Calculated properties

r²SCAN+rVV10 run on B-doped wurtzite Al0.75Sc0.25N with B on 8.33% of cation sites, fully relaxed, single Al32Sc12B4N48 SQS finished: mean Bader charge of Al = 2.49 e, mean Bader charge of B = 2.25 e, mean Bader charge of Sc = 1.88 e, mean Bader charge of N = -2.32 e
HSE06 run on alpha-quartz SiO2 (P3221), P on Si's site, net spin 1 μB at charge 0 and 0 μB at charge -1, in a metastable form at charge 0 (remark: one charge is never the lowest (negative U); such energies were too low in their lab check) finished: vertical photoionization energy (electron release from charge -1) = 5.93 eV, vertical emission energy if radiative (hole capture at charge -1) = 1.89 eV, vertical photoionization energy (hole release from charge 0) = 7.81 eV
B3LYP-D4/C-PCM run on the first transition state in the aqueous cleavage of the Si-O bond of Si(OH)-O at a corner of the cube Si8O12, whose other corners bear H (a cluster model of SiO2) by water, 3 further explicit waters, in pure water, associative path; at this point: Si-O forms finished: Si-O distance (bond to the leaving group) = 1.635 Å, magnitude of the imaginary frequency = 126 cm-1, Si-O distance (forming bond) = 2.269 Å, angle between the forming bond and the bond to the leaving group = 80 degrees
rev-vdW-DF2//r²SCAN+rVV10 run on W(CO)6 on a clean silicon (100) surface, p(2×2) reconstruction with asymmetric (buckled) dimers, coverage 0.85 per nm², reacted: split into WC5O5 (on Si) and CO (on Si), 1 W-C bond opened (remark: the same calculation in r2SCAN+rVV10 missed its lab check; other products may be lower) finished: reactive adsorption energy from the gas (negative if exothermic) = -1.60 eV